Calculated properties

Within PBEsol, In5As4Sb in I-4m2 (+1.6% uniaxial strain along [001]) is found to have an energy relative to the unstrained cell of 1.059 meV/atom and a uniaxial stress, positive in tension of 0.735 GPa.

Within LDA, ordered In0.5Ga0.5As in Cm (+1.5% biaxial (001) strain at constant perpendicular cell length) is found to have an energy relative to the unstrained cell of 5.024 meV/atom and a mean in-plane stress, positive in tension of 2.089 GPa.

Within PBEsol, LiO in P42/mnm (-1.6% uniaxial strain along [100]) is found to have an energy relative to the unstrained cell of -0.014 meV/atom and a uniaxial stress, positive in tension of 0.030 GPa.

Cu3N in Pm-3m (+2.25% biaxial strain in the (001) plane, other dimensions held) was studied in LAK, where its energy relative to the unstrained cell equals 8.463 meV/atom and its mean in-plane stress, positive in tension equals 4.846 GPa.

VNi2AgS4 in P-42m (+1.2% uniaxial strain parallel to [110]) was studied in MACE-MPA-0 (machine-learned potential), where its energy relative to the unstrained cell equals 0.368 meV/atom and its uniaxial stress, positive in tension equals 0.489 GPa.

antiperovskite Sr3NSb (biaxial ε∥ = -2%, (001) plane) was studied in GAM, where its energy relative to the unstrained cell equals 8.508 meV/atom and its mean in-plane stress, positive in tension equals -2.077 GPa.

Within SevenNet-l3i5 (machine-learned potential), Ti2SiC in P4/mmm (+1% strain along [100], no Poisson relaxation) is found to have an energy relative to the unstrained cell of 1.008 meV/atom and a uniaxial stress, positive in tension of 2.358 GPa.

Within r2SCAN, gamma-trisilicon tetranitride in Fd-3m (strained +3.6% in shear between [001] and [110]) is found to have an energy relative to the unstrained cell of 11.99 meV/atom and a shear stress of 12.93 GPa.

beta-strontium carbodiimide in R-3m (strained +5.4% in shear between [11-20] and [0001]) was studied in AM05, where its energy relative to the unstrained cell equals 0.769 meV/atom and its shear stress equals 0.299 GPa.

Within PBEsol, ordered CuBS1.5Se0.5 in C2 (biaxial ε∥ = +2%, (001) plane) is found to have an energy relative to the unstrained cell of 7.343 meV/atom and a mean in-plane stress, positive in tension of 4.012 GPa.

Mg3BN3 (magnesium boronitride) in P4/mmm (+1% uniaxial strain parallel to [001]) was studied in vdW-DF3-opt1, where its energy relative to the unstrained cell equals 0.701 meV/atom and its uniaxial stress, positive in tension equals 2.488 GPa.

Within PET-OMat-S (machine-learned potential), PdNiCo4Y6 in I4/mmm (-1.2% uniaxial strain parallel to [100]) is found to have an energy relative to the unstrained cell of 0.772 meV/atom and a uniaxial stress, positive in tension of -1.065 GPa.